DFT results

A nitrogen-on-gallium antisite (N_Ga) in gallium nitride (total spin moment of 1 μB in the -1 charge state and 2 μB in the -2 charge state) was studied in DD-r2SCAN (remark: the spin is unsure), where its offset ΔQ of the potential energy curve minima for charge states -1 and -2 equals 1.61 amu^½ Å and its maximum ionic displacement between the -1 and -2 charge states equals 0.14 Å.